First-principles data

orthorhombic AgInTeS (I2₁2₁2₁), +2% uniaxial deformation along [100], cell otherwise fixed
functional: mBJ
computed smallest direct gap: 1.201 eV

monoclinic Co₈Pt₃ (C2/m)
functional: DFT-PBEsol
electronic DOS in a window of about ±0.4 eV centered on the Fermi energy: 1.141 states/eV per atom
spin polarization P close to the Fermi level: -54.74 %
maximum site-projected spin moment: 1.716 μB

1T-PdTe₂, -3% (101̄0) biaxial strain
functional: DFT (LDA)
remark: doubtful
strain energy: 14.05 meV atom⁻¹

cubic SeS₂ (Pa3̄)
functional: HSE06+D3(BJ)
computed band gap: 0.00 eV

tetragonal Sr₂CoH₅ (I4mm)
functional: DFT (r2SCAN)
formation energy: -0.53 eV atom⁻¹

rhombohedral MnCr₂SnSe₆ (R3)
functional: PBEsol+DMFT
maximum long-time d-shell magnetic moment in the paramagnetic phase: 4.321 μB
instantaneous d-shell moment (maximum over sites): 4.382 μB

trigonal Ni₂AuIn₂ (P3m1)
functional: PET-OMat-S (machine-learned potential)
lowest optical phonon frequency at Γ (imaginary shown as negative): 80.06 1/cm

tetragonal K₂BaPtO₄ (I4̄m2), -1% (001) biaxial strain
functional: SevenNet-0 (machine-learned potential)
strain energy: 1.819 meV atom⁻¹
average in-plane stress (σ_xx + σ_yy)/2 (tensile > 0): -1.578 GPa